Ni₂Ir₅Pt₂ (P3̄m1, trigonal)
functional: DFT-r2SCAN
magnetization M: 0.0 Bohr magnetons per atom